Calculated properties

amorphous Si3N4 with 4.3 NH2 and 4.3 NH per nm², reaction [CHO2]* + Ru(tmm)(CO)3 → [CHO2]Ru(tmm)(CO)2* + CO (Ru(tmm)(CO)3 = tricarbonyl(trimethylenemethane)ruthenium) at a full inhibitor layer of HCOOH (bound by HCOOH + NH2* → CHO2* + NH3; 4.3 per nm²), 1.16 nm² cell, gas at 10 Pa by transition-state theory on optB88-vdW//r2SCAN+rVV10 (remark: not checked against measurements; an unconfirmed saddle; its edge-sharing tetrahedra may be unusually reactive; one patch of a glass that a learned potential made; the slab has a lower form; with estimated vibrations) → log10 of the first-order rate constant for reaction of the adsorbed species, in s⁻¹, at 250 °C -3.8
methylated amorphous SiO2 with 2.8 Si-CH3/nm² and 1.4 OH/nm² (model of SiOCH), reaction GeH4 → GeH3* + H* (with the H going to the surface's O, opening one of the surface's Si-O bonds), 1.45 nm² cell, gas at 10 Pa by transition-state theory on rev-vdW-DF2//r2SCAN+rVV10 (remark: this method missed its lab check on sticking probabilities; a lower path may exist; one patch of a glass that a learned potential made; the slab may have a lower form; with estimated vibrations) → log10 of the first-order rate constant for reaction of the adsorbed species, in s⁻¹, at 250 °C -14.3
bare Ru(0001), reaction [CHO2]* + Hf(NMe2)4 → NMe2* + [CHO2]Hf(NMe2)3* (Hf(NMe2)4 = tetrakis(dimethylamido)hafnium) at a full inhibitor layer of HCOOH (bound by HCOOH → CHO2* + ½ H2; 7.6 per nm²), 1.57 nm² cell, gas at 10 Pa by transition-state theory on rev-vdW-DF2//r2SCAN+rVV10 (remark: not checked against measurements; an inhibitor lifts off the surface, over an unknown barrier; includes a rearrangement of the surface; with estimated vibrations) → log10 of the first-order rate constant for reaction of the adsorbed species, in s⁻¹, at 250 °C -12.3
amorphous Al2O3 film surface with an areal OH density of 7.2/nm², reaction O-H* + MoOCl4 → O-MoOCl3* + HCl at a full inhibitor layer of ethanol (bound by EtOH + OH* → C2H5O* + H2O; 5.4 per nm²), 1.11 nm² cell, gas at 10 Pa by transition-state theory on rev-vdW-DF2//r2SCAN+rVV10 (remark: not checked against measurements; an unconfirmed saddle; one patch of a glass that a learned potential made; the slab has a lower form; with estimated vibrations) → log10 of the first-order rate constant for reaction of the adsorbed species, in s⁻¹, at 400 °C 8.8
amorphous HfO2 film surface with an areal OH density of 6.7/nm², reaction Hf(NEtMe)4 → HfC12H32N4(H)* (in which the surface's O-H bond parts, with what it took from the surface in brackets; Hf(NEtMe)4 = tetrakis(ethylmethylamido)hafnium) at a full inhibitor layer of acetylacetone (enol) (bound by Hacac + OH* → C5H7O2* + H2O; 3.3 per nm²), 1.19 nm² cell, gas at 10 Pa by transition-state theory on HSE06-D3(BJ)//r2SCAN+rVV10 (remark: not checked against measurements; crowded by its periodic images; one patch of a glass that a learned potential made; with estimated vibrations) → log10 of the first-order rate constant for reaction of the adsorbed species, in s⁻¹, at 250 °C -4.8